With r2SCAN meta-GGA, we obtain for a H_i-C_Si pair in elemental silicon (charge -1, C3v symmetry, local vibrational mode: the highest of 4, mainly a stretch of C-H) a share of the mode's kinetic energy (on the defect's H) of 0.93, a share of the mode's kinetic energy (on the defect's C) of 0.07 and an angle of the motion from a ⟨111⟩ direction (for the defect's H) of 1 degrees.
Calculations on a Va_O-B_Mg pair in magnesium monoxide (charge +3, Cs symmetry, local vibrational mode: the 3rd highest of 4, mostly of atoms other than the defect's B) with r2SCAN meta-GGA yield a share of the mode's kinetic energy (on an O 1.41 Å from the defect's B, the higher in share of 2 such) of 0.33, a share of the mode's kinetic energy (on an O 1.41 Å from the defect's B, the lower in share of 2 such) of 0.33, a share of the mode's kinetic energy (on an O 1.40 Å from the defect's B) of 0.29 and a share of the mode's kinetic energy (on the defect's B) of 0.03.
Calculations on a N_O-Li_Zn pair in zinc monoxide (charge -1, C3v symmetry, local vibrational mode: the 3rd highest of 4, degenerate, in a phonon gap) with r2SCAN meta-GGA yield a share of the mode's kinetic energy (on a Zn 1.92 Å from the defect's N, the 3rd highest in share of 3 such) of 0.04 and an angle of the motion from the c axis (for the defect's N) of 0 degrees.
With r2SCAN meta-GGA, we obtain for a H_i-Ca_Ga pair in gallium mononitride (charge 0, Cs symmetry, local vibrational mode: the 3rd highest of 4, a bend or wag of H across its bond to N) a share of the mode's kinetic energy (on the defect's H) of 0.96 and an angle of the motion from the c axis (for the defect's H) of 87 degrees.
Calculations on C on O's site next to Mg on Hf's site in HfZrO4 (Pc) (polar orthorhombic phase, Hf and Zr in alternate (001) planes, charge +2, at a 3-fold site of O, C1 symmetry, local vibrational mode: the highest of 3, mainly a stretch of O-C) with r2SCAN meta-GGA yield a share of the mode's kinetic energy (on the defect's C) of 0.61, a share of the mode's kinetic energy (on an O 1.30 Å from the defect's C) of 0.33 and a share of the mode's kinetic energy (on an O 1.32 Å from the defect's C) of 0.05.
With r2SCAN meta-GGA, we obtain for a Si_N-B_Si pair in β-trisilicon tetranitride (charge +2, C1 symmetry, local vibrational mode: the 2nd highest of 2, in a phonon gap) (remark: may lie within the host's longitudinal optical band) a share of the mode's kinetic energy (on a nearby N) of 0.29, a share of the mode's kinetic energy (on an N 1.57 Å from the defect's B) of 0.16, a share of the mode's kinetic energy (on the defect's B) of 0.11, a share of the mode's kinetic energy (on an N 1.47 Å from the defect's B) of 0.06 and a share of the mode's kinetic energy (on an N 1.44 Å from the defect's B) of 0.04.
Calculations on a Mg_Si-C_Si pair in quartz (silicon(IV) oxide) (P3221, no. 154) (charge -1, C1 symmetry, local vibrational mode: the 2nd highest of 2) with r2SCAN meta-GGA yield a share of the mode's kinetic energy (on the defect's C) of 0.63, a share of the mode's kinetic energy (on an O 1.32 Å from the defect's C, the higher in share of 2 such) of 0.13, a share of the mode's kinetic energy (on an O 1.32 Å from the defect's C, the lower in share of 2 such) of 0.12 and an angle of the motion from the c axis (for the defect's C) of 51 degrees.
With r2SCAN meta-GGA, we obtain for C on O's site next to interstitial H in α-Al2O3 (R-3c) (charge +1, C1 symmetry, local vibrational mode: the highest of 3, mainly a stretch of C-H) a share of the mode's kinetic energy (on the defect's H) of 0.93, a share of the mode's kinetic energy (on the defect's C) of 0.07 and an angle of the motion from the c axis (for the defect's H) of 78 degrees.